[PW6B95-D3(BJ)//ωB97X-D3(BJ) (ωB97X-V for some structures)] the gas-phase oxygen transfer Ru(cymene) + N2O → RuO(cymene) + N2, cymene: p-cymene (remark: the same calculation in ωB97M-V missed its lab check on activation energies; a far lower saddle may exist): transition-state enthalpy at 298 K (relative to the separated reactants, triplet path, step 2 of 2) = -76.8 kJ/mol
[HSE06 on r2SCAN geometries] amorphous phase of In-Ga-Zn-O with 1:3:2 cation stoichiometry, O atom (bonded to 2 Ga and 2 Zn; 2.84 Å from the defect) at an O vacancy holding two H (charge 0; as two H on metals; the missing O was bonded to 2 Ga and 2 Zn; nearest metals Zn at 1.9 Å, Ga at 2.0 Å, Ga at 2.1 Å, Zn at 2.4 Å and Zn at 3.4 Å) (remark: such values missed their lab check; a learned potential made the glass; the sign means little, as η is near 1): quadrupole coupling C_Q of ¹⁷O = -2.37 MHz
[r2SCAN+rVV10] wurtzite AlN with Zn on 16.7% of the cation sites and Ti on 16.7% of the cation sites, (0001) film at +3% biaxial strain, one quasi-random Al32Zn8Ti8N48 cell, uniform polarization reversal through the layered hexagonal structure (remark: not checked against measurements): switching barrier = 142.1 meV per formula unit, energy of the reversed state relative to the start, with the dopants left in place = -2.5 meV per formula unit, spontaneous polarization (half the charge switched along c) = 113.0 μC/cm²
[r2SCAN] amorphous gallium zinc oxide with an atomic Ga:Zn ratio of 2:1, O atom (bonded to 2 Ga and 1 Zn; 3.23 Å from the defect) at interstitial H (charge +1; as a hydroxyl; nearest metals Ga at 2.4 Å, Ga at 2.6 Å, Zn at 2.6 Å, Ga at 2.6 Å and Zn at 3.2 Å) (remark: such values missed their lab check; a learned potential made the glass): quadrupole coupling C_Q of ¹⁷O = 5.48 MHz, field-gradient asymmetry η = 0.47